Relaxed structures from a DFT study of the reaction MoCp(CO)2(NO)* → MoCp(CO)(NO)* + CO* on Mo(110) precovered with 9.1 NH per nm²

They can include metastable forms and reference structures, such as a clean host or a free molecule. Learned potentials proposed many of the starting structures, and made any amorphous part.

A slab (H16Mo100N16), relaxed in rev-vdW-DF2 with the first 50 atoms held:
132
Lattice="13.6343 0 0 -4.5448 12.8545 0 0 0 25" pbc="T T F"
Mo 0 0 6
Mo 2.727 0 6
Mo 5.454 0 6
Mo 8.181 0 6
Mo 10.907 0 6
Mo -0.909 2.571 6
Mo 1.818 2.571 6
Mo 4.545 2.571 6
Mo 7.272 2.571 6
Mo 9.998 2.571 6
Mo -1.818 5.142 6
Mo 0.909 5.142 6
Mo 3.636 5.142 6
Mo 6.363 5.142 6
Mo 9.089 5.142 6
Mo -2.727 7.713 6
Mo 0 7.713 6
Mo 2.727 7.713 6
Mo 5.454 7.713 6
Mo 8.181 7.713 6
Mo -3.636 10.284 6
Mo -0.909 10.284 6
Mo 1.818 10.284 6
Mo 4.545 10.284 6
Mo 7.272 10.284 6
Mo 0.909 1.286 8.226
Mo 3.636 1.286 8.226
Mo 6.363 1.286 8.226
Mo 9.089 1.286 8.226
Mo 11.816 1.286 8.226
Mo 0 3.856 8.226
Mo 2.727 3.856 8.226
Mo 5.454 3.856 8.226
Mo 8.181 3.856 8.226
Mo 10.907 3.856 8.226
Mo -0.909 6.427 8.226
Mo 1.818 6.427 8.226
Mo 4.545 6.427 8.226
Mo 7.272 6.427 8.226
Mo 9.999 6.427 8.226
Mo -1.818 8.998 8.226
Mo 0.909 8.998 8.226
Mo 3.636 8.998 8.226
Mo 6.363 8.998 8.226
Mo 9.089 8.998 8.226
Mo -2.727 11.569 8.226
Mo 0 11.569 8.226
Mo 2.727 11.569 8.226
Mo 5.454 11.569 8.226
Mo 8.181 11.569 8.226
Mo 5.461 0.005 10.426
Mo 13.622 0.03 10.447
Mo 7.3 2.538 10.449
Mo 1.774 2.65 10.443
Mo 9.134 5.068 10.449
Mo -2.699 7.7 10.422
Mo -0.014 7.766 10.425
Mo 4.527 10.243 10.441
Mo 7.238 10.224 10.435
Mo 1.824 10.315 10.443
Mo -0.915 10.362 10.42
Mo 3.653 12.849 10.413
Mo 6.367 12.804 10.434
Mo 2.695 0.07 10.476
Mo 10.016 2.511 10.475
Mo -0.906 2.575 10.451
Mo 4.536 2.578 10.462
Mo 6.36 5.125 10.467
Mo 11.818 5.133 10.461
Mo 0.882 5.204 10.481
Mo 3.598 5.171 10.491
Mo 2.708 7.733 10.485
Mo 5.42 7.702 10.469
Mo 8.205 7.655 10.471
Mo 9.977 10.3 10.484
Mo 3.619 1.339 12.548
Mo 5.469 3.826 12.626
Mo 7.317 6.345 12.624
Mo 9.214 8.808 12.617
Mo -1.867 9.329 12.622
Mo -0.053 11.703 12.615
Mo 2.661 11.711 12.611
Mo -2.797 11.767 12.627
Mo 11.924 0.861 12.692
Mo 9.193 1.177 12.748
Mo 6.434 1.33 12.653
Mo 0.871 1.557 12.667
Mo 11.047 3.484 12.696
Mo 2.759 3.945 12.734
Mo -0.024 4.208 12.717
Mo 10.061 6.116 12.714
Mo -1.02 6.81 12.692
Mo 0.733 9.152 12.668
Mo 8.088 11.175 12.659
Mo 5.33 11.452 12.699
Mo 8.243 3.799 12.787
Mo 4.546 6.464 12.782
Mo 1.737 6.606 12.79
Mo 6.335 8.886 12.791
Mo 3.485 9.071 12.781
N -0.833 2.509 13.721
N 10.85 7.824 13.749
N -4.462 12.7 13.692
N 11.805 5.154 13.763
N 1.994 10.252 13.912
N 10.462 0.106 14.012
N 9.572 2.791 14.006
N 6.723 2.9 13.969
N 4.248 4.732 13.96
N 1.441 4.902 14.012
N 8.562 5.471 14.018
N 6.077 7.199 14.006
N 3.22 7.418 14.022
N 0.386 7.6 14.025
N 7.916 9.618 14.005
N 4.986 9.896 14.007
H -4.467 12.718 14.723
H -0.82 2.492 14.753
H 11.803 5.148 14.794
H -2.745 7.846 14.778
H 1.938 10.305 14.935
H 10.49 0.086 15.038
H 9.603 2.721 15.03
H 6.727 2.864 14.994
H 4.215 4.759 14.986
H 1.482 4.97 15.036
H 8.5 5.476 15.044
H 6.1 7.181 15.033
H 3.2 7.452 15.049
H 0.418 7.668 15.049
H 7.909 9.624 15.033
H 4.926 9.913 15.032
